Within r2SCAN+rVV10, the oxygen monovacancy in the near-interface region of nitrogen-incorporated SiO$_2$ on the 4H-SiC polar faces (2.3 Å into the amorphous SiO2 from interface 1, the Si face, (0001), of 4H-SiC against nitrided SiO2, total charge 0, reaction: among the atoms of Si-Si + HF, a step that breaks Si-Si and F-H and forms Si-H, Si-H and Si-F) (remark: one path at one site in one model; a more direct path may be much lower; not checked against measurements) is found to have an energy of the transition state relative to the neutral site alone and HF in the gas of 1.44 eV. an intact Al–O bond near the interface between Al$_2$O$_3$ and 4H-SiC(0001) (1.3 Å into the amorphous Al2O3 from interface 1, the Si face, (0001), of 4H-SiC against Al2O3, total charge 0, reaction: among the atoms of Al-O + HF, a step that breaks O-H and forms O-H) was studied in HSE06 (remark: one path at one site in one model; a more direct path may be much lower; not checked against measurements), where its energy of the transition state relative to the neutral site alone and HF in the gas equals 0.42 eV.